DFT results

formula  system  method  remark  result
dehydrated amorphous SiO₂ with 1.4 free OH groups per nm² and strained, exposed Si atoms  reaction O-H* + AsH3 → O-AsH2* + H2, simulation cell cross-section 1.45 nm²  ωB97M-V//r2SCAN+rVV10  not checked against measurements; one patch of a glass that a learned potential made; the slab has a lower form  reaction energy from the separated reactants to the adsorbed products 0.15 eV; overall reaction energy, separated reactants to separated products 0.19 eV; energy of desorption of the volatile product 0.04 eV
the reaction Mo(PF3)2* → Mo(PF3)* + PF3* on Si-terminated tetragonal MoSi2(112)  -  rev-vdW-DF2  this method puts whole depositions too far uphill  reaction energy for separately adsorbed reactants and products 1.30 eV
disordered RuO₂ on Ru(0001) with an OH density of 3.8 nm⁻² (ruthenium native-oxide model)  reaction O-H* + Ru(EtCp)2 → O-Ru(EtCp)* + EtCpH (Ru(EtCp)2 = bis(ethylcyclopentadienyl)ruthenium) at a full inhibitor layer of (dimethylamino)trimethylsilane (bound by SiMe3(NMe2) + H* → SiC3H9* + C2H7N; 2.5 per nm²), less one molecule per cell,, simulation cell cross-section 1.57 nm²  r2SCAN+rVV10  not checked against measurements; its electronic state is in doubt; one patch of a glass that a learned potential made; the separated products may be too high  overall reaction energy, separated reactants to separated products 0.81 eV
Mo(110) with 5.4 Cl per nm² on its terrace  etch step *MoOCl2 + *Cl → MoOCl3(g) (the Mo is an adatom, and takes Cl from the terrace), 1.12 nm² cell  rev-vdW-DF2//r2SCAN+rVV10  not checked against measurements; the open-shell product is less sure  ΔE to the separated products 4.68 eV; E_des of the product from its lowest-energy adsorbed state found 4.73 eV
dissociation of adsorbed CH₃N into adsorbed CH₃ and N on Rh(111)  -  optB88-vdW//rev-vdW-DF2  not checked against measurements  reaction energy for separately adsorbed reactants and products 0.47 eV
cyclo[C(CH)CHCHCHCH](ad) → CHCHCHCHCCH(ad) on PtSi(011) (Si-terminated, axes b < a < c)  -  r2SCAN+rVV10//rev-vdW-DF2  not checked against measurements  reaction energy for separately adsorbed reactants and products 0.27 eV
Si₀.₅Ge₀.₅(100)-(2×1) with its dimer atoms each bearing one F  etch step (*Si)SiF3 + F(g) → *Si• + SiF4(g) (F• breaking the last Si-Si back bond; once the site has reacted with 2 F2), starting bonds around one Si of the site, in Å: r(Si–F) = 1.56, 1.59 and 1.60, r(Si–Si) = 2.34, lateral cell area 1.22 nm²  rev-vdW-DF2//r2SCAN+rVV10  not checked against measurements; one random arrangement of the alloy  overall reaction energy, separated reactants to separated products -4.39 eV
NH₂/NH-terminated amorphous Si₃N₄ (4.3 NH₂/nm², 4.3 NH/nm²)  reaction NH2* + EtSH → SEt* + NH3 (EtSH = ethanethiol), simulation cell cross-section 1.16 nm²  ωB97M-V//r2SCAN+rVV10  not checked against measurements; its edge-sharing tetrahedra may be unusually reactive; one patch of a glass that a learned potential made; the slab has a lower form  reaction energy from the separated reactants to the adsorbed products -0.70 eV; overall reaction energy, separated reactants to separated products -0.18 eV; energy of desorption of the volatile product 0.52 eV
pristine Ru(0001)  reaction C2H5S* + H2O → EtSH + OH* at a full inhibitor layer of ethanethiol (bound by EtSH → C2H5S* + ½ H2; 6.3 per nm²), simulation cell cross-section 1.57 nm²  rev-vdW-DF2//r2SCAN+rVV10  r2SCAN+rVV10 missed its lab check on layers' densities and losses  reaction energy from the separated reactants to the adsorbed products 0.81 eV; overall reaction energy, separated reactants to separated products 1.06 eV; energy of desorption of the volatile product 0.25 eV
dissociation of adsorbed CH₃CC into adsorbed CH₃ and C2 on the Al-terminated RuAl(100) surface  -  RPBE//rev-vdW-DF2  not checked against measurements  reaction energy for separately adsorbed reactants and products 0.27 eV
Ti(NH)Br₂* → Ti(NH)Br* + Br* on N/Ti-terminated TiN(100)  -  r2SCAN+rVV10//rev-vdW-DF2  this method puts whole depositions too far uphill  reaction energy for separately adsorbed reactants and products 0.78 eV
dissociation of adsorbed CH₄ into adsorbed CH₃ and H on Co(0001)  -  rev-vdW-DF2  not checked against measurements  reaction energy for separately adsorbed reactants and products -0.22 eV